[RPBE on rescaled rev-vdW-DF2 geometries] F in-diffusion at the Mo/Si-terminated tetragonal MoSi2(110) surface, 1.9 F atoms/nm², from its most stable site on the surface to that 2.15 to 4.3 Å deep (remark: not checked against measurements; the saddle leads to a state with a displaced host atom): zero-point-exclusive overall barrier height = 5.78 eV
[rev-vdW-DF2//r2SCAN+rVV10] hydroxylated β-Ga2O3(010) with 5.8 terminal and 5.8 bridging OH/nm², reaction O-H* + Ga(NEt2)3 → O-Ga(NEt2)2* + HNEt2 (first ligand exchange), 1.37 nm² cell (remark: r2SCAN+rVV10 missed its lab check on barriers; other bonds change too; the path ends above the lowest product, and the step's own rise may be far lower): overall energy barrier including desorption (largest rise from any state to a later one) = 1.60 eV
[HSE06-D3(BJ)//r2SCAN+rVV10] hydroxylated monoclinic ZrO2(001) with 7.5 bridging OH per nm², etch step *Zr + *OH + HCl(g) + H2O(g) → *Zr-Cl + H2O(g) + H2O(g) (HCl turning OH into H2O, with H2O as the proton's relay), 1.07 nm² cell (remark: not checked against measurements; a better way to the gas may need less; no saddle was found): overall energy barrier (largest increase from any state to a subsequent one, including desorption) = 1.82 eV
[HSE06-D3(BJ)//r2SCAN+rVV10] bare (110) facet of GaP, etch step *Ga + *PH2 + HCl(g) → *Ga-Cl + PH3(g) (HCl turning PH2 into PH3; once the site has reacted with 2 HCl), 1.25 nm² cell (remark: not checked against measurements; a better way to the gas may need less; a lower path may exist; the saddle may be that of another motion): overall barrier including desorption (largest rise from any state to a later one) = 1.33 eV
[r2SCAN+rVV10 on rescaled rev-vdW-DF2 geometries] diffusion of N toward the bulk at the stepped Ir(211) surface, the most weakly bound atom of an adsorbed layer of 5.5 N atoms/nm² (4 per cell), with the others left on the surface, from its most stable site on the surface to that up to 2.15 Å deep (remark: not checked against measurements; metastable, as a structure with two adatoms bonded lies lower): zero-point-exclusive overall barrier height = 2.13 eV
[RPBE//r2SCAN+rVV10] hydroxyl-terminated α-Al2O3(0001), 15.3 bridging OH per nm², reaction O-H* + Sb(NMe2)3 → O-Sb(NMe2)2* + HNMe2 (first ligand exchange), 1.37 nm² cell (remark: r2SCAN+rVV10 missed its lab check on barriers; includes a rearrangement after desorption): overall energy barrier including desorption (largest rise from any state to a later one) = 1.56 eV
[RPBE on rescaled rev-vdW-DF2 geometries] inward diffusion of C at the Sc-terminated ScSi(010) surface, axes c < a < b, 1.7 C atoms/nm², from its most stable site on the surface to that up to 2.15 Å deep (remark: not checked against measurements; run without spin, though it may be magnetic): zero-point-exclusive overall barrier height = 0.77 eV
[r2SCAN+rVV10] Ru(0001) + 4.0 I nm⁻² (terrace), etch step *RuI + *I → RuI2(g) (the Ru is an adatom, and takes I from the terrace), 1.01 nm² cell (remark: not checked against measurements; the open-shell product is less sure): overall barrier including desorption (largest rise from any state to a later one) = 5.53 eV